According to HSE06 on r2SCAN geometries, a Ga atom (with a share of the trapped electrons; neighbours O at 1.86, 1.89 and 1.95 Å; nearest metal Ga at 2.58 Å; 1.44 Å from the defect) at an O vacancy with one H 2.1 Å away (charge -1; as H on metal; the missing O was bonded to 2 Ga and 1 Zn; the metals nearest to the vacant site are Ga at 1.4 Å, Ga at 1.4 Å, Zn at 1.9 Å, Ga at 3.8 Å and In at 3.8 Å) in a-InGaZnO4 at a low density of 5.24 g/cm³ (remark: such values missed their lab check; a learned potential made the glass; metals trap two of the electrons, and in HSE06 such forms are almost never as stable as charge +1) has a ⁷¹Ga NMR quadrupolar coupling parameter C_Q of -17.6 MHz and an EFG tensor asymmetry of 0.59. According to r2SCAN with HSE06 band edges, Pd_i in alpha-calcium difluoride (remark: a lower state may be missing; less sure for a partly filled d or f shell; the host's gap may be too narrow) has a (+/0) donor level above the valence band of 5.13 eV, a (+/0) donor level below the conduction band of 4.31 eV, a (0/2-) transition level above the valence band of 7.70 eV and a (0/2-) transition level below the conduction band of 1.74 eV. According to r2SCAN meta-GGA, nitrogen on the oxygen site near the interface of a-Al2O3 on a-InGaZnO4 (2.6 Å into the amorphous Al2O3 from interface 2, at a site bonded to 2 Al, Fermi level at the VBM of amorphous InGaZnO4, against N2 molecules and O2 molecules) (remark: one site in one model; not checked against measurements) has an E_f (q = 0) of 5.23 eV and an E_f (q = -1) of 7.06 eV. At the r2SCAN with semicore states level, a Zn atom (bonded to 4 O at 1.92 to 2.20 Å) in Ga-Zn-O in the amorphous phase (Ga:Zn at. ratio 5:1) (pristine, quenched model 4) (remark: such values missed their lab check; a learned potential made the glass) shows an electric quadrupole interaction constant C_Q(⁶⁷Zn) of 46.8 MHz. According to PBEsol ΔSCF on r2SCAN+rVV10 geometries, an F atom (bonded to Si of the surface; one of 3 alike) of reacted ClF3 (split into Cl (on Si) and 3 × F (on Si)) on Si0.5Ge0.5(100)-(2×1), with one Cl on each dimer atom (coverage 0.82 per nm²) (remark: not checked against measurements; one random arrangement of the alloy; other products may be lower) has a F 1s core-level shift vs. the mean of the 3 F atoms bonded to Cl in gas-phase ClF3 of -1.43 eV. According to LAK on r2SCAN geometries, an O atom (bonded to 2 In and 1 Ga at 1.82 to 2.14 Å) in amorphous In-Ga-Zn oxide (In:Ga:Zn = 3:2:1) (defect-free, quenched sample 4) (remark: such values missed their lab check; a learned potential made the glass) has an electric quadrupole coupling constant C_Q of the O-17 nucleus of 4.96 MHz. According to RPBE//r2SCAN+rVV10, a rearranged form of fluorinated α-Al2O3(1-102), with terminal F and bridging F, after replacing 0.8 O per nm² by 2 F each (lateral cell area of 1.22 nm²) (remark: a rebuilt layer, which a real surface needn't reach) has a vacuum level offset between the modified and unmodified surfaces (modified minus unmodified), referenced to the bulk-like region of the slab of 0.90 eV. According to r2SCAN meta-GGA, an O atom (bonded to 4 In; 2.47 Å from the defect) at interstitial H (charge -1; as H on metal; nearest metals In at 1.8 Å, In at 1.9 Å, In at 2.1 Å, Zn at 3.1 Å and In at 3.4 Å) in amorphous In-Zn oxide (In:Zn = 5:1) (remark: such values missed their lab check; a learned potential made the glass; the structure isn't a minimum in HSE06; usually not the lowest form at this charge) has an electric quadrupole coupling constant C_Q of the O-17 nucleus of -2.23 MHz and an EFG tensor asymmetry of 0.45. According to PBEsol at r2SCAN's lattice, the (Mg_Hf + Si_Hf) complex in o-hafnium(IV) oxide in Pca2_1, orthorhombic (charge -3, C1 symmetry, local vibrational mode: the 2nd highest of 2, mainly a stretch of O-Si) (remark: its lab check passed, but had no case like this; may lie within the host's longitudinal optical band) has a harmonic wavenumber of 773 cm-1. At the rev-vdW-DF2 level, the reaction Ru(Me-amd)2(CO)2* → Ru(Me-amd)(CO)2* + Me-amd* on Al-terminated RuAl(100) precovered with 1.9 CH3CH(CH2)CH3 per nm² (1.61 nm² cell, Me-amd: N,N'-dimethylacetamidinate) (remark: this method missed its lab check on clean surfaces' barriers; the barrier may be far too high, as the path may not begin at the reactant's lowest pose; the clean surface was searched harder than the layer; DFT didn't follow the whole path; the clean surface's value is doubtful; it binds differently on the clean surface) shows an ETS(covered) − ETS(clean), both relative to the gas phase of -0.43 eV. According to HSE06-D3(BJ)//r2SCAN+rVV10 with a ωB97M-V cluster correction, the etch step (*Si)2(*SiI)SiI + MeOH(g) → (*Si)2(*SiI)Si(OCH3) + HI(g) (MeOH replacing I) on (2×1)-reconstructed Si(100) surface with each dimer atom capped by a single I (periodic slab with a lateral area of 1.18 nm²) (remark: not checked against measurements; includes the strain of a crowded layer) has an energy of adsorption before reaction (negative = favourable) of -0.23 eV and a reaction energy ΔEr (free reactants → free products) of 0.16 eV. At the r2SCAN meta-GGA level, Cl_i in gold in Fm-3m, cubic (Cl at its preferred site, with 4 Au in its coordination shell) shows an energy quantum of the softest of the three localised chlorine vibrations with the host held fixed of 33 meV, a Cl LVM energy (middle of 3 modes, fixed host) of 33 meV and a highest Cl vibrational frequency ħω in the rigid-lattice approximation of 33 meV. According to B3LYP-D4/C-PCM, the 2nd TS of Si-O scission in SiO2 wet etching (etchant H3PO4, water solvent, cluster model Si(OH)3-OSi(OH)3) (1 further explicit water, etchant at 1 mol/L, associative path; at this point: 2 H transfers) has a Si–O distance to the leaving group of 1.865 Å and an imaginary frequency magnitude of 322 cm-1. According to DD-RSH-CAM, Re_Zn in ordered Mg0.125Zn0.875Se in F-43m, cubic (ordered-alloy cell, site 4b, Se coordination number 4, mean interatomic distance to these Se atoms 2.47 Å) has a nearest-neighbour Re–Se distance, charge state 0 of 2.58 Å and a Re dopant offset from the lattice site at q = 0 of 0.01 Å. According to HSE06 hybrid DFT, the (Ga_Hf + Sc_Hf) complex in ordered Hf0.5Zr0.5O2 in Pc, monoclinic (polar orthorhombic phase, Hf and Zr in alternate (001) planes, charge -1, spin 1/2, about C1 symmetry, nucleus: Hf with 7 O at 2.03 to 2.26 Å, 3.75 Å from the atom with the most spin) (remark: this charge is never the stable one) has a spin-up minus spin-down electron count in the atom's Voronoi cell of -0.001 electrons and a d contribution to the site's PAW-sphere spin magnetisation of -0.001 electrons. According to HSE06 on r2SCAN geometries, Zn2SnO4 (P4122) with 12.5% of the Zn sites occupied by Hf (3.1×10²¹ cm⁻³) (periodically repeated neutral dopants, site with 6 O neighbors and point symmetry 1, r2SCAN lattice constants of the pristine host, no SOC) (remark: not checked against measurements; another form is close in energy, and other methods may prefer it; one dopant per cell can't show mixed charge states) has a no. of free carriers per dopant (host conduction or valence band) of 0.00. According to RPBE//r2SCAN+rVV10, the reaction HF(g) → HF(surface, split or whole) on a-Si3N4 with F and NH in a rearranged structure, after HF adsorption at 5.2 per nm² (lateral cell area of 1.16 nm²) (remark: not checked against measurements; a rebuilt layer, which a real surface needn't reach; its edge-sharing tetrahedra may be unusually reactive; one patch of a glass that a learned potential made) has a mean differential reaction energy over the range from zero to this coverage of -1.49 eV and a ΔEr averaged over the coverage interval starting at 3.4 nm⁻² and ending at this coverage of -0.64 eV. According to HSE06 on r2SCAN geometries, N_i at a perfect screw dislocation on the basal plane of gallium mononitride in P6_3mc, hexagonal (Burgers vector 1/3⟨11-20⟩, line along ⟨11-20⟩, core structure: shuffle set, in the middle of a six-membered ring, one defect per 12.7 Å of line) (remark: not checked against measurements) has a ground-state charge of the core-segregated defect with EF at the middle of the band gap of 0.00 e, an equilibrium charge state q in the bulk for EF = E_VBM + Eg/2 of 1 e, a (+3/+2) transition level above the bulk valence band maximum for the defect at the dislocation core of 0.63 eV, a (+2/+1) transition level above the bulk valence band maximum for the defect at the dislocation core of 1.11 eV, a (+1/0) transition level above the bulk valence band maximum for the defect at the dislocation core of 1.16 eV and a (0/-1) transition level above the bulk valence band maximum for the defect at the dislocation core of 1.81 eV. At the ωB97M-V//r2SCAN+rVV10 level, adsorption of CO on InP(100)-(2×2) with P–P dimers, each bonded to one H (molecularly adsorbed at 0.72 per nm²) (remark: not checked against measurements; at best metastable, as a reacted form is lower in r2SCAN+rVV10; a bond of the surface opens) shows a ΔE_ads (negative means binding) of 0.16 eV. According to a mean-field microkinetic model on RPBE//rev-vdW-DF2 (worse than guessing on published processes), Ru deposited on Ru(0001) by thermal ALD, precursor Ru(chd)(CO)3, first co-reactant NH3, second co-reactant H2 (doses: 10 Pa for 2 s then 100 Pa for 10 s then 100 Pa for 10 s, with 5 s purges, chd: 1,3-cyclohexadiene) (remark: this model missed its lab check; the model has no sink for the precursor's carbon, so any that stays limits growth; unlimited, CVD-like growth from an endless supply of gas, with solid C favoured) has a net Ru GPC at 200 °C of 150 atoms/nm² and a net Ru GPC at 400 °C of 6300 atoms/nm². According to HSE06-D3(BJ)//r2SCAN+rVV10, the reaction Si2H6(g) → SiH3* + SiH3* (dissociative adsorption) at the two atoms of one dimer (bare Ge and bare Ge) on (001)-(2×1) surface of Ge0.875Sn0.125 strained to germanium (−1.9%), hydrogen-terminated away from the reaction site (2.56 nm² slab cell) (remark: r2SCAN+rVV10 missed its lab check on barriers; one random arrangement of the alloy) has a barrier height referenced to the adsorbed state of 0.33 eV, a TS energy vs. separated reactants of -0.28 eV, a reverse barrier of 1.93 eV and an overall activation energy, largest rise from any state to a later one of 0.33 eV. According to a mean-field microkinetic model on optB88-vdW//rev-vdW-DF2 (worse than guessing on published processes), the thermal ALD cycle WOF4 / purge / NH3 / purge for W on W(110) (doses: 10 Pa for 2 s then 100 Pa for 10 s, with 5 s purges) (remark: this model missed its lab check; saturation is unsure, as dense layers rebuild the surface; no growth of W, with solid W2N favoured; that may be false, as this functional puts deposition too far uphill) has a net W GPC at 100 °C of 0.00 atoms/nm². According to r2SCAN on r2SCAN+rVV10 geometries, Mg in place of Ga at the 180° domain wall on (11-20) in wurtzite GaN (the armchair inversion boundary, charge -1, one defect per 114 Å² of wall, wall moving held flat) (remark: not checked against measurements; uncorrected for its images' field, which can attract the wall) has a ΔE‡ of the domain-wall step through the defect, easier direction of 2.185 eV, a ΔE‡ of the domain-wall step through the defect, harder direction of 2.185 eV, an overall DW propagation barrier across the defect site (easier direction) of 2.298 eV and an overall activation energy for the domain wall to cross the defect, harder direction of 2.298 eV. According to r2SCAN-D4//ωB97X-D3(BJ), the post-reaction complex for the gas-phase ligand metathesis PtCl2(CO)2 + Ga(CH3)3 → Pt(CH3)Cl(CO)2 + Ga(CH3)2Cl (spin singlet) (remark: not checked against measurements) has a ΔH_298 with respect to the isolated reactants of -139.5 kJ mol⁻¹.